Calculated properties

Within DFT (r2SCAN), Cd$_{2}$HgMg$_{3}$Se$_{6}$ in P3m1 (at 4 GPa) is found to have an atomic volume of 25.9 Å³/atom.